DFT-r2SCAN run on silver rhodium fluoride Ag3RhF6 in P2_1/c finished: splitting of the top two valence bands = 0.00 eV
DFT-r2SCAN run on LiEuMo2O8 in P2/c finished: net magnetization = 0.47 T
DFT-r2SCAN run on Mg5Ga2Bi intermetallic in I4/mcm finished: formation energy = -0.1 eV per atom
DFT-r2SCAN run on CaYIn2 intermetallic in P4/mmm finished: product of resistivity and electron mean free path along the least favourable axis = 17.6 ×10⁻¹⁶ Ω m²
r2SCAN+rVV10 run on potassium plutonium tin bromide KPuSn2Br8 in P2/m finished: absolute value of the spin moment μ_S at the Pu site (SOC included) = 4.62 μ_B, net spin moment with SOC = 4.85 μB per formula unit
DFT-r2SCAN run on high-pressure rhombohedral potassium chlorate finished: mean Bader basin volume V_Bader of K = 20.3 Å^3, mean Bader basin volume V_Bader of Cl = 10.7 Å^3, mean Bader basin volume V_Bader of O = 16.7 Å^3
DFT-r2SCAN run on yttrium copper boride Y2CuB2 in Cmmm finished: V_zz at the Y nucleus = 6.57 ×10²¹ V/m², electric field gradient asymmetry η at the yttrium nucleus = 0.24, V_zz at the Cu nucleus = -0.63 ×10²¹ V/m², electric field gradient asymmetry η at the copper nucleus = 0.47, abs(C_Q) for Cu = 3.35 MHz, highest nuclear quadrupole resonance frequency of copper = 1.73 MHz
DFT-HSE06 run on strontium chromium selenide SrCr5Se8 in Cm finished: theoretical band-gap energy = 0.0 eV
DFT-HSE06 run on C6H16GeI2P2 in P-1 finished: theoretical band-gap energy = 3.6 eV
DFT-r2SCAN run on Ti4Ta4W3 in C2/m finished: plasma frequency ω_p = 3.33 eV, r.m.s. Fermi speed = 2.86 ×10⁵ m/s, resistivity–mean free path product (ρλ) = 13.9 ×10⁻¹⁶ Ω m², lowest free-carrier plasma energy = 2.49 eV, maximum plasma frequency = 3.93 eV, ρλ product along the best axis = 10.3 ×10⁻¹⁶ Ω m²
DFT-HSE06 run on cesium lead yttrium chloride CsPbYCl6 in P312 finished: theoretical E_g^dir = 5.64 eV, theoretical SOC-corrected band gap = 4.62 eV, theoretical smallest direct gap including spin–orbit coupling (SOC) = 4.62 eV
DFT-r2SCAN run on BaLa14Y intermetallic in Amm2 finished: V_zz at the Ba nucleus = -4.24 ×10²¹ V/m², electric field gradient asymmetry η at the barium nucleus = 0.11, abs(C_Q) for Ba = 24.2 MHz, highest nuclear quadrupole resonance frequency of barium = 12.1 MHz, V_zz at the Y nucleus = -2.44 ×10²¹ V/m², electric field gradient asymmetry η at the yttrium nucleus = 0.09
DFT-r2SCAN run on CoCsIO6 in P312 finished: V_zz at the O nucleus = -13.1 ×10²¹ V/m², electric field gradient asymmetry η at the oxygen nucleus = 0.91, abs(C_Q) for O = 8.09 MHz, highest nuclear quadrupole resonance frequency of oxygen = 2.17 MHz
DFT-r2SCAN run on Mg2Pd8Bi intermetallic in Immm finished: imaginary part of the interband dielectric function at 3 eV = 9.8, imaginary part of the interband dielectric function at 5 eV = 5.2
DFT-r2SCAN run on lanthanum palladium silicide La4Pd12Si in Im-3m finished: mean net atomic charge of La from Bader analysis = 1.55 e, mean net atomic charge of Pd from Bader analysis = -0.57 e, mean net atomic charge of Si from Bader analysis = 0.66 e
DFT-r2SCAN run on Ta2La3P2N4 in I4/mmm finished: number of electrons in occupied 3p states per P atom = 3.7, P 3p-band center vs. E_F (occupied states) = -2.76 eV, number of electrons in occupied 2p states per N atom = 4.1, N 2p-band center vs. E_F (occupied states) = -3.79 eV